Simulation summary

DFT (r2SCAN) gives Ti4Rh8NiPd3 (I4/mmm) a cell volume per atom of 14 Å³ per atom.